First-principles data

r2SCAN+rVV10 run on bare rutile SnO2(110), etch step SF4(g) → F (on 1 Sn) + SF3 (on 1 O) (SF4 breaking its S-F bond), 1.29 nm² cell (remark: sensitive to the slab's thickness; charges from the smooth valence density) finished: total Bader charge of the atoms that came from the gas (with the products adsorbed) = -0.14 e